Calculated properties

## rock-salt ScSb [Fm-3m], r2SCAN structure
r2SCAN with spin–orbit coupling results
remark: without dispersion, so weakly bound layers or chains may lie too far apart
product of bulk resistivity and electron mean free path, ρ₀λ, for constant mean free path: 49.8 ×10⁻¹⁶ Ω m²

## La1 Te3 [Cmcm, No. 63], r²SCAN meta-GGA geometry, axes labelled b, c, a from longest to shortest
r2SCAN with spin–orbit coupling results
remark: without dispersion, so weakly bound layers or chains may lie too far apart
a-axis ρ₀λ figure of merit in the constant-mean-free-path approximation: 15.1 ×10⁻¹⁶ Ω m²
ρ₀λ product along b (constant mean free path approximation): 6670 ×10⁻¹⁶ Ω m²
resistivity–mean free path product for transport along c, constant-λ approximation: 15.1 ×10⁻¹⁶ Ω m²
ρ×λ figure of merit (constant mean free path, from the isotropic average of the conductivity tensor): 22.6 ×10⁻¹⁶ Ω m²

## Cu3 Sn1 [P63/mmc, No. 194], r2SCAN-optimized geometry
HSE results
a-axis ρ₀λ figure of merit in the constant-mean-free-path approximation: 10.1 ×10⁻¹⁶ Ω m²
resistivity–mean free path product for transport along c, constant-λ approximation: 9.84 ×10⁻¹⁶ Ω m²
ρ×λ figure of merit (constant mean free path, from the isotropic average of the conductivity tensor): 10.0 ×10⁻¹⁶ Ω m²

## Ag1 Li2 Sn2 [I41/amd, No. 141], r2SCAN-optimized geometry
LAK results
a-axis ρ₀λ figure of merit in the constant-mean-free-path approximation: 19.6 ×10⁻¹⁶ Ω m²
resistivity–mean free path product for transport along c, constant-λ approximation: 30.3 ×10⁻¹⁶ Ω m²
ρ×λ figure of merit (constant mean free path, from the isotropic average of the conductivity tensor): 22.2 ×10⁻¹⁶ Ω m²

## Cd2 Sr1 [Imma, No. 74], structure optimized with r2SCAN, axes chosen so that c > b > a
GGA-PBEsol results
a-axis ρ₀λ figure of merit in the constant-mean-free-path approximation: 18.4 ×10⁻¹⁶ Ω m²
ρ₀λ product along b (constant mean free path approximation): 20.6 ×10⁻¹⁶ Ω m²
resistivity–mean free path product for transport along c, constant-λ approximation: 19.6 ×10⁻¹⁶ Ω m²
ρ×λ figure of merit (constant mean free path, from the isotropic average of the conductivity tensor): 19.5 ×10⁻¹⁶ Ω m²

## B32 LiGa, r2SCAN-optimized geometry
r2SCAN with spin–orbit coupling results
product of bulk resistivity and electron mean free path, ρ₀λ, for constant mean free path: 79.8 ×10⁻¹⁶ Ω m²

## Al2 Ca3 Si2 [Immm, No. 71], structure optimized with r2SCAN, axes chosen so that c > b > a
r²SCAN results
a-axis ρ₀λ figure of merit in the constant-mean-free-path approximation: 22.7 ×10⁻¹⁶ Ω m²
ρ₀λ product along b (constant mean free path approximation): 31.0 ×10⁻¹⁶ Ω m²
resistivity–mean free path product for transport along c, constant-λ approximation: 283 ×10⁻¹⁶ Ω m²
ρ×λ figure of merit (constant mean free path, from the isotropic average of the conductivity tensor): 37.6 ×10⁻¹⁶ Ω m²

## In1 Li1 [Fd-3m, No. 227], r2SCAN-optimized geometry
GGA-PBEsol results
remark: the lattice has imaginary phonons at 295 K in one or more functionals
product of bulk resistivity and electron mean free path, ρ₀λ, for constant mean free path: 32.5 ×10⁻¹⁶ Ω m²

## antifluorite Rh2As
HSE results
remark: not checked against measurements
product of bulk resistivity and electron mean free path, ρ₀λ, for constant mean free path: 10.4 ×10⁻¹⁶ Ω m²

## Pb1 Pd1 Y1 [P-62m, No. 189], r2SCAN-optimized geometry
r²SCAN results
a-axis ρ₀λ figure of merit in the constant-mean-free-path approximation: 54.5 ×10⁻¹⁶ Ω m²
resistivity–mean free path product for transport along c, constant-λ approximation: 13.0 ×10⁻¹⁶ Ω m²
ρ×λ figure of merit (constant mean free path, from the isotropic average of the conductivity tensor): 26.4 ×10⁻¹⁶ Ω m²

## Ta2Be [I4/mcm], r2SCAN structure
LAK results
a-axis ρ₀λ figure of merit in the constant-mean-free-path approximation: 15.1 ×10⁻¹⁶ Ω m²
resistivity–mean free path product for transport along c, constant-λ approximation: 10.3 ×10⁻¹⁶ Ω m²
ρ×λ figure of merit (constant mean free path, from the isotropic average of the conductivity tensor): 13.1 ×10⁻¹⁶ Ω m²

## CaZn5 [P6/mmm], r2SCAN structure
GGA-PBEsol results
a-axis ρ₀λ figure of merit in the constant-mean-free-path approximation: 12.3 ×10⁻¹⁶ Ω m²
resistivity–mean free path product for transport along c, constant-λ approximation: 10.8 ×10⁻¹⁶ Ω m²
ρ×λ figure of merit (constant mean free path, from the isotropic average of the conductivity tensor): 11.8 ×10⁻¹⁶ Ω m²